Simulation summary

clean Ru(0001), reaction [C5H14NSi]* + Ta(NMe2)5 → NMe2* + [C5H14NSi]Ta(NMe2)4* (Ta(NMe2)5 = pentakis(dimethylamido)tantalum) at a full inhibitor layer of (dimethylamino)trimethylsilane (bound by SiMe3(NMe2) → SiC5H14N* + ½ H2; 1.9 per nm²), lateral cell area 1.57 nm², under 10 Pa of gas / transition-state theory on r2SCAN+rVV10 (remark: not checked against measurements; from a constrained structure, not a true saddle; with estimated vibrations) / log10 of the pre-exponential factor for the reaction from the adsorbed state in s⁻¹ at 250 °C: 9.0 / lg(k/s⁻¹) for the reaction starting from the adsorbed state, 250 °C: -19.9
model SiOCH: methylated a-SiO2, 2.8 Si-CH3 nm⁻², 1.4 OH nm⁻², reaction O-H* + Ru(tmm)(CO)3 → O-Ru(CO)3(tmm·H)* (Ru(tmm)(CO)3 = tricarbonyl(trimethylenemethane)ruthenium) at a full inhibitor layer of (dimethylamino)trimethylsilane (bound by SiMe3(NMe2) + H* → SiC3H9* + C2H7N; 0.7 per nm²), lateral cell area 1.45 nm², under 10 Pa of gas / transition-state theory on r2SCAN+rVV10 (remark: not checked against measurements; one patch of a glass that a learned potential made; the slab may have a lower form; with estimated vibrations) / log10 of the pre-exponential factor for the reaction from the adsorbed state in s⁻¹ at 250 °C: 13.1 / lg(k/s⁻¹) for the reaction starting from the adsorbed state, 250 °C: -4.3
a-Si3N4 surface bearing 4.3 NH2 groups and 4.3 NH groups per nm², reaction N-[C6H12BO2]* + MoO2Cl2 → N-MoOCl2(O[C6H12BO2])* at a full inhibitor layer of pinacolborane (bound by HBpin + H* → BC6H12O2* + H2; 1.7 per nm²), less one molecule per cell,, lateral cell area 1.16 nm², under 10 Pa of gas / transition-state theory on r2SCAN+rVV10 (remark: not checked against measurements; its edge-sharing tetrahedra may be unusually reactive; one patch of a glass that a learned potential made; the slab has a lower form; with estimated vibrations) / log10 of the pre-exponential factor for the reaction from the adsorbed state in s⁻¹ at 400 °C: 13.2 / lg(k/s⁻¹) for the reaction starting from the adsorbed state, 400 °C: -3.5
clean W(110), reaction MoO2Cl2 → MoO2Cl* + Cl* at a full inhibitor layer of 3-hexyne (bound by hexyne → C6H9* + ½ H2; 3.4 per nm²), less one molecule per cell,, lateral cell area 1.48 nm², under 10 Pa of gas / transition-state theory on r2SCAN+rVV10 (remark: not checked against measurements; an unconfirmed saddle; with estimated vibrations) / log10 of the pre-exponential factor for the reaction from the adsorbed state in s⁻¹ at 400 °C: 13.2 / lg(k/s⁻¹) for the reaction starting from the adsorbed state, 400 °C: 10.1